According to LDA, ordered Ge0.5Sn0.5S0.5Se0.5 in #160 (-1% (0001) biaxial strain) has a strain energy per atom of 1.357 meV atom⁻¹ and a mean biaxial stress (tension positive) of -0.975 GPa.